{"compound": "wurtzite GaN", "space_group": "P6₃mc, No. 186", "system": "Br-on-N substitution", "method": "DFT (r2SCAN)", "distance from the Br atom to its nearest neighbour, Ga (charge +2) [Å]": 2.39, "displacement of the Br atom from the lattice site (charge +2) [Å]": 0.09}